Calculations on an Y substitutional on Ca (Y(Ca)) in calcium acid pyrophosphate (CaH2P2O7) in C2/c (under the most favorable growth conditions for the defect) with r2SCAN with HSE06 band edges (remark: further charges may be stable) yield a formation energy (E_F = E_g/2) of 1.07 eV.
Calculations on interstitial As in HfAs2O7 in P21/c (in the growth that favours it most) with r2SCAN with HSE06 band edges (remark: further charges may be stable) yield a formation energy (E_F = E_g/2) of 2.84 eV.
Calculations on NbV2O7 in Pa-3 with DFT-r2SCAN yield an average volume per atom of 16.7 Å³ per atom.
With r2SCAN+U, we obtain for the (110) surface of MgV3O7 in Pnma (ending in O over V and 2 O) an E_surf of 0.96 J m-2.
With r2SCAN+U, we obtain for a (110)-oriented surface of Ba4CoNbO8 in Cmmm (top layer half a plane of Co, then BaO) a direction-averaged surface stress (tensile positive) of -0.2 N/m.
With DFT-HSE06, we obtain for a (010)-oriented surface of iron diboride (FeB2) in Pnma (top layer B, then Fe, from the bulk band edges) an electron affinity of 4.90 eV.
With DFT-HSE06, we obtain for an Al substitutional on Ti (Al(Ti)) in CaTi2O5 in Pbam (at (0, 0, 0.24) on a 4e lattice site) (remark: further charges may be stable) a transition level ε(+1/0) measured from the VBM of 0.25 eV, a transition level ε(+1/0) measured down from the CBM of 4.04 eV, a transition level ε(0/−1) measured from the VBM of 0.98 eV and a transition level ε(0/−1) measured down from the CBM of 3.31 eV.
With DFT-HSE06, we obtain for a disordered solid solution of Mg0.625Ni0.375S in Fm-3m a calculated electronic band gap of 2.46 eV.
With r2SCAN with HSE06 band edges, we obtain for a vacant Ru site (Va(Ru)) in B20 RuGe in P2_13 (under the most favorable growth conditions for the defect) a formation energy (E_F = E_g/2) of 0.58 eV.
With r2SCAN+rVV10 with HSE06 band edges, we obtain for a vacant Ca site (Va(Ca)) in Ba2CaAl2As4 in C2/m (under the most favorable growth conditions for the defect) (remark: further charges may be stable) a formation energy (E_F = E_g/2) of 2.13 eV.
With RPA+ on r2SCAN's orbitals, we obtain for S migration by the vacancy mechanism in SiC (3C, on Si's site, paired with a vacancy of Si, charge 0, unpaired electrons: 2) (remark: r2SCAN's own value at that k-point differs by 0.31 eV from that with the cell's usual sampling, so the defect's levels disperse or its state differs; The program warned of lost_moment; this method missed its lab check) a migration barrier in all three dimensions of 4.94 eV.
With DFT-HSE06, we obtain for an O substitutional on N (O(N)) in sodalite-type Mg4P6N12S a transition level ε(+1/−1) measured from the VBM of 4.07 eV and a transition level ε(+1/−1) measured down from the CBM of 2.28 eV.
Calculations on a (100)-oriented surface of KCa(NH2)3 in P2_1/c (top layer half a plane of H, then half a plane of H and N) with DFT-r2SCAN yield an E_surf of 0.13 J m-2.
Calculations on a vacant As site (Va(As)) in BaCaMgAsP in Cmc2_1 with r2SCAN+rVV10 with HSE06 band edges (remark: further charges may be stable) yield an unpaired-electron count n_unp at a net charge of +2 of 1 and an unpaired-electron count n_unp at a net charge of +1 of 0.00.
With r2SCAN+rVV10, we obtain for a (111)-oriented surface of antifluorite potassium telluride (top layer K, then Te) a direction-averaged surface stress (tensile positive) of 0.3 N/m.
With DFT-r2SCAN, we obtain for a (001)-oriented surface of InGa7N8 in Cm (top layer Ga2N, then N, from the bulk band edges) an ionization potential (IP) of 6.03 eV.
With DFT-r2SCAN, we obtain for a (101)-oriented surface of Y3SeO7 in C222_1 (top layer Y (out of Y2Se), then YSe (out of Y2Se), Y, O, O and O) an out-of-plane displacement of outer yttrium atoms (positive away from the slab centre) of -0.61 Å.
With r2SCAN with HSE06 band edges, we obtain for a H interstitial (H(i)) in Bi12GeO20 in I23 (under the most favorable growth conditions for the defect) a defect formation energy ΔH_D,q (q = +1, E_F = E_V) of -1.55 eV and a defect formation energy ΔH_D,q (q = -1, E_F = E_V) of 4.24 eV.
With r2SCAN with HSE06 band edges, we obtain for S on O's site in TlHCO2 in Pnna (remark: further charges may be stable) a transition level ε(+1/0) measured from the VBM of 0.92 eV and a transition level ε(+1/0) measured down from the CBM of 3.49 eV.
Calculations on a Nb substitutional on Zr (Nb(Zr)) in K2ZrSi3O9 in P6_3/m with r2SCAN with HSE06 band edges yield an unpaired-electron count n_unp at a net charge of +1 of 0.00, an unpaired-electron count n_unp at a net charge of 0 of 1 and an unpaired-electron count n_unp at a net charge of -1 of 2.
With DFT-HSE06, we obtain for a N substitutional on O (N(O)) in SrY2Si3O10 in P-1 (2i site at (0.24, 0.89, 0.49)) a transition level ε(+2/+1) measured from the VBM of 0.86 eV, a transition level ε(+2/+1) measured down from the CBM of 5.96 eV, a transition level ε(+1/0) measured from the VBM of 1.81 eV, a transition level ε(+1/0) measured down from the CBM of 5.01 eV, a transition level ε(0/−1) measured from the VBM of 2.64 eV and a transition level ε(0/−1) measured down from the CBM of 4.18 eV.
Calculations on a C substitutional on As (C(As)) in In2AlAs3 in I-4m2 (Wyck. 4f, x/a = 0, y/b = 0.5, z/c = 0.57) with DFT-HSE06 yield a transition level ε(0/−1) measured from the VBM of 0.03 eV and a transition level ε(0/−1) measured down from the CBM of 1.09 eV.
Calculations on a (01-111)-oriented surface of Ge3As2Se6 in R-3m (top layer Se, then Ge3As2Se4, from the bulk band edges) with DFT-HSE06 yield an ionization potential (IP) of 4.58 eV.
With r2SCAN with HSE06 band edges, we obtain for a Mo substitutional on vanadium (Mo(V)) in Cu3VTe3S in R3m (remark: further charges may be stable) a transition level ε(+1/0) measured from the VBM of 0.56 eV and a transition level ε(+1/0) measured down from the CBM of 0.49 eV.